Simulation summary

Formula & Space group & System & Functional & Remark & Result \\
\hline
monoclinic hafnia & P21/c, monoclinic & F-Nb pair (F_i–Nb_Hf), charge +1, spin 1/2, about C1 symmetry, nucleus: Hf with 7 O at 2.05 to 2.26 Å, 3.01 Å from the atom with the most spin & r²SCAN on HSE06 geometries & - & net spin on the atom (in its Voronoi cell) -0.006 electrons \\
3C-silicon carbide & F-43m, cubic & B-Al pair (BSi–AlSi), 3C polytype, charge -1, spin 1/2, about Cs symmetry, nucleus: Si with 4 C at 1.88 to 1.90 Å, 1.89 Å from the atom with the most spin, mean of 2 alike & r²SCAN on HSE06 geometries & - & net spin on the atom (in its Voronoi cell) 0.003 electrons \\
monoclinic zirconium dioxide & P21/c, monoclinic & Ta-Cl pair (TaZr–ClO), charge -1, spin 1/2, on the O site with 3 Zr at a mean 2.09 Å, about C1 symmetry, nucleus: Zr with 7 O at 2.07 to 2.30 Å, 3.39 Å from the atom with the most spin & HSE06 hybrid DFT & this charge is never the stable one & net spin on the atom (in its Voronoi cell) 0.004 electrons; net s spin on the atom (in its PAW sphere) 0.002 electrons; net d spin on the atom (in its PAW sphere) 0.003 electrons \\
rock-salt magnesia & - & Hf on the Mg site (HfMg), charge 0, spin 1, about C2h symmetry, nucleus: Mg with 6 O at 2.07 to 2.11 Å, 3.05 Å from the atom with the most spin, mean of 2 alike & PBEsol on HSE06 geometries & another electronic state than HSE06's; not a gapped ground state in this method & net spin on the atom (in its Voronoi cell) 0.011 electrons \\